RhSmGe (Pnma, no. 62) by r2SCAN -> elastic constant (C11) 192 GPa, elastic constant (C12) 72.9 GPa, elastic constant (C13) 91.0 GPa, elastic constant (C22) 195 GPa, elastic constant (C23) 108 GPa, elastic constant (C33) 139 GPa
CuSbF5 (C2/c) by r²SCAN+rVV10 -> mean electron mass 16.00 electron masses
GaIrLa (P-62m, no. 189) by r2SCAN -> interband ε2 (0.5 eV) 84, interband ε2 (0.75 eV) 40, interband ε2 (1 eV) 39, interband ε2 (1.25 eV) 30, interband ε2 (1.5 eV) 23, interband ε2 (2 eV) 18
Li6Br5Cl (C2/m, no. 12) by r2SCAN -> nearest neighbours (Li–Cl) 2.63 Å, nearest neighbours (Li–Br) 2.69 Å
Al3MnY2 (R-3m, no. 166) by r2SCAN -> plasma frequency 3.64 eV, rms Fermi velocity 4.42 ×10⁵ m/s, resistivity times mean free path 17.9 ×10⁻¹⁶ Ω m², lowest plasma frequency 3.46 eV, highest plasma frequency 3.97 eV, resistivity times mean free path along best axis 14.8 ×10⁻¹⁶ Ω m²
Bi2InS4Cl (C2/m) by r²SCAN+rVV10 -> electron mass within layers 0.28 m_e, electron density of states mass 0.46 m_e, effective density of conduction states at 300 K 8e+18 per cm³, distance to the next conduction band 0.78 eV, hole mass 0.78 m_e, hole mass within layers 0.67 m_e
Ba3PdIn3Sn2 (P-62m) by r2SCAN -> interband ε2 (0.5 eV) 19, interband ε2 (0.75 eV) 38, interband ε2 (1 eV) 27, interband ε2 (1.25 eV) 29, interband ε2 (1.5 eV) 32, interband ε2 (2 eV) 16
TcRbCsI6 (P312, no. 149) by r²SCAN+rVV10 -> energy above hull 140 meV/atom, cohesive energy 2.71 eV/atom, density 3.95 g/cm³, formation energy with spin-orbit coupling -0.815 eV/atom
LaMgAuGe2 (I-4m2) by r2SCAN -> permittivity at 633 nm (ε1) 7.4, permittivity at 633 nm (ε2) 18
Ba2NiRh3Sn4 (P-4m2) by r2SCAN -> interband ε2 (3 eV) 6.2, interband ε2 (5 eV) 6.0
PuCaNaF6 (P3, no. 143) by r2SCAN -> calculated least direct gap 0.97 eV, calculated band gap with spin-orbit coupling 0.81 eV
LiGeSbSe3 (P3m1, no. 156) by r²SCAN shifted to the HSE06 gap -> calculated onset above band gap 0.18 eV, onset of direct absorption at 10 per μm 1.75 eV, direct absorption at 589 nm 30 per μm, efficiency of an ideal solar cell 0.5 μm thick by direct absorption 27.4 %